Computed values

Compound  Space group  Theory  Result
CaAu2P  Cm  r²SCAN  Ca 3d projected DOS at the Fermi level (states/eV per Ca atom) 0.39; Au 5d projected DOS at the Fermi level (states/eV per Au atom) 0.10; P 3p projected DOS at the Fermi level (states/eV per P atom) 0.40
Ag₃SrGe  I4mm  r²SCAN  Sr 4d projected DOS at the Fermi level (states/eV per Sr atom) 0.49; Ag 4d projected DOS at the Fermi level (states/eV per Ag atom) 0.060; Ge 4s projected DOS at the Fermi level (states/eV per Ge atom) 0.075; Ge 4p projected DOS at the Fermi level (states/eV per Ge atom) 0.64
Pt₂BaSb₂  C2/m  r2SCAN+rVV10  Ba 5d projected DOS at the Fermi level (states/eV per Ba atom) 0.45; Pt 5d projected DOS at the Fermi level (states/eV per Pt atom) 0.35; Sb 5s projected DOS at the Fermi level (states/eV per Sb atom) 0.031; Sb 5p projected DOS at the Fermi level (states/eV per Sb atom) 0.49
Ga₄Ag₃MgCa₂  P-4m2  r²SCAN  Ca 3d projected DOS at the Fermi level (states/eV per Ca atom) 0.41; Ag 4d projected DOS at the Fermi level (states/eV per Ag atom) 0.075; Ga 4s projected DOS at the Fermi level (states/eV per Ga atom) 0.051; Ga 4p projected DOS at the Fermi level (states/eV per Ga atom) 0.71
Zn₄TiMg  Pmmm  r²SCAN  Ti 3d projected DOS at the Fermi level (states/eV per Ti atom) 0.90; Zn 3d projected DOS at the Fermi level (states/eV per Zn atom) 0.008
Cu₂CoFe₃P₆O₂₄  P1  r2SCAN+U  Cu 3d projected DOS at the Fermi level (states/eV per Cu atom) 0.077; Co 3d projected DOS at the Fermi level (states/eV per Co atom) 0.16; Fe 3d projected DOS at the Fermi level (states/eV per Fe atom) 0.14; P 3p projected DOS at the Fermi level (states/eV per P atom) 0.005; O 2p projected DOS at the Fermi level (states/eV per O atom) 0.28
Ti₄CuS₈  R-3m  r²SCAN  Cu 3d projected DOS at the Fermi level (states/eV per Cu atom) 0.18; Ti 3d projected DOS at the Fermi level (states/eV per Ti atom) 1.19; S 3p projected DOS at the Fermi level (states/eV per S atom) 0.11
TaZr₃S₈  R-3m  r2SCAN+rVV10  Zr 4d projected DOS at the Fermi level (states/eV per Zr atom) 0.50; Ta 5d projected DOS at the Fermi level (states/eV per Ta atom) 1.29; S 3p projected DOS at the Fermi level (states/eV per S atom) 0.11